Q: What does PBEsol give for WPtNi2 in I-4m2?
A: The Debye temperature from elastic constants is 378.4 K.

Q: What does PBEsol give for Ba4N2HBr in R-3m, no. 166?
A: The Debye temperature from elastic constants is 216.0 K.

Task: estimate the r2SCAN result for AgCdHgBSe4 in I-4.
Answer: Debye temperature from elastic constants 198.8 K

Task: estimate the PBEsol result for BaGaAl in P-6m2, no. 187.
Answer: Debye temperature from elastic constants 257.6 K

Q: What does SevenNet-0 (machine-learned potential) give for Sr2CaLaNi8 in R3m, no. 160?
A: The Debye temperature from elastic constants is 245.2 K.

Q: What does LDA give for SrAuAg in P-6m2, no. 187?
A: The Debye temperature from elastic constants is 185.8 K.

Q: What does r2SCAN give for Ti2TaGe6 in C222?
A: The Debye temperature from elastic constants is 476.8 K.

Q: What does PBEsol give for Pt2Al in Pnma, no. 62?
A: The Debye temperature from elastic constants is 283.2 K.

Q: What does PBEsol give for Pt6Ge3Si in Amm2?
A: The Debye temperature from elastic constants is 259.7 K.

Q: What does PBEsol give for Hf3CoGe2 in Pnma, no. 62?
A: The Debye temperature from elastic constants is 314.5 K.

Task: estimate the MACE-MPA-0 (machine-learned potential) result for MoWRu6Ge8 in R3.
Answer: Debye temperature from elastic constants 387.4 K

Q: What does PBEsol give for V2Rh3 in Immm, no. 71?
A: The Debye temperature from elastic constants is 439.3 K.

Q: What does PBEsol give for Sc6AsS5 in C2/m?
A: The Debye temperature from elastic constants is 495.4 K.

Q: What does PET-OMat-S (machine-learned potential) give for Ti5Pd6Al in Immm, no. 71?
A: The Debye temperature from elastic constants is 291.4 K.

Q: What does PBEsol give for Y3AsS2 in Immm, no. 71?
A: The Debye temperature from elastic constants is 388.5 K.

Q: What does PBEsol give for Ba5Ga2Bi5 in C2/m, no. 12?
A: The Debye temperature from elastic constants is 149.4 K.

Task: estimate the PBEsol result for V4Rh in C2/m.
Answer: Debye temperature from elastic constants 473.3 K

Q: What does PBEsol give for ScIn2AlN4 in Pm, no. 6?
A: The Debye temperature from elastic constants is 458.0 K.

Task: estimate the PBEsol result for Ba2Mg2ScBi4 in C2/m.
Answer: Debye temperature from elastic constants 164.4 K

Task: estimate the PET-OMat-S (machine-learned potential) result for ordered Ba0.5Ca0.5As in P-62m, no. 189.
Answer: Debye temperature from elastic constants 218.0 K

Task: estimate the PBEsol result for Ba4SrCaO6 in C2/m, no. 12.
Answer: Debye temperature from elastic constants 340.6 K

Task: estimate the MACE-MPA-0 (machine-learned potential) result for Ti8Ge4AlSnPb2 in C2/m, no. 12.
Answer: Debye temperature from elastic constants 221.7 K

Q: What does PBEsol give for ScSbTe in Pnma?
A: The Debye temperature from elastic constants is 288.1 K.

Task: estimate the PET-OMat-S (machine-learned potential) result for Cr3Au5 in Cmmm, no. 65 (remark: not the ground state).
Answer: Debye temperature from elastic constants 211.4 K

Q: What does r2SCAN give for BaZrP2 in C2/m, no. 12?
A: The Debye temperature from elastic constants is 352.6 K.

Task: estimate the rigid-ion Morse (force field) result for Ca2SnSiO6 in C2/m, no. 12.
Answer: Debye temperature from elastic constants 649.0 K

Q: What does PBEsol give for CuGa2AsSe2 in Cmc21, no. 36?
A: The Debye temperature from elastic constants is 274.8 K.

Task: estimate the HSE06 result for diniobium carbide in Pnma, no. 62.
Answer: Debye temperature from elastic constants 583.2 K
Experimentally, Nb2C (phase not stated) has a Debye temperature of 411 K.

Q: What does SevenNet-0 (machine-learned potential) give for Zn2ZrSn3O10 in Cm, no. 8?
A: The Debye temperature from elastic constants is 395.9 K.

Task: estimate the Stillinger-Weber (force field) result for ZnHg7Se4Te4 in P3m1.
Answer: Debye temperature from elastic constants 156.5 K

Q: What does PET-OMat-S (machine-learned potential) give for Nb4SnAuC2 in C2/m, no. 12?
A: The Debye temperature from elastic constants is 382.3 K.

Task: estimate the PBEsol result for Ca2Ni2Ge in C2/c, no. 15.
Answer: Debye temperature from elastic constants 330.7 K